zinc-blende InP (space group F-43m, #216), antisite P on the In sublattice next to Si replacing In (P_In–Si_In), charge +2, spin 1/2, about Cs symmetry, nucleus: In with 4 P at 2.55 to 2.62 Å, 6.15 Å from the atom with the most spin; HSE06 (remark: the isotropic part lacks core polarization); isotropic ¹¹⁵In hyperfine coupling a: 100 MHz; axial ¹¹⁵In hyperfine coupling b (A∥ = a + 2b): 8.40 MHz
bixbyite In2O3 (space group Ia-3, #206), Al replacing In next to Al replacing In (Al_In–Al_In), charge +1, spin 1/2, on the In site with 6 O at a mean 2.18 Å and the In site with 6 O at a mean 2.19 Å, about C1 symmetry, nucleus: In with 6 O at 2.11 to 2.32 Å, 2.32 Å from the atom with the most spin; r²SCAN on HSE06 geometries (remark: the isotropic part lacks core polarization); isotropic ¹¹⁵In hyperfine coupling a: -221 MHz; axial ¹¹⁵In hyperfine coupling b (A∥ = a + 2b): -4.79 MHz
InGaZnO4 (space group P2/m, #10), N replacing O next to an In vacancy (N_O–V_In), Ga and Zn ordered in rows, charge -1, spin 1/2, on the In site with 6 O at a mean 2.19 Å and the O site with 1 Ga and 3 In at a mean 2.15 Å, about C1 symmetry, nucleus: In with 6 O at 2.08 to 2.31 Å, 3.11 Å from the atom with the most spin; DD-PBE0 on HSE06 geometries (remark: this charge is never the stable one; the isotropic part lacks core polarization); isotropic ¹¹⁵In hyperfine coupling a: 11.4 MHz; axial ¹¹⁵In hyperfine coupling b (A∥ = a + 2b): 1.82 MHz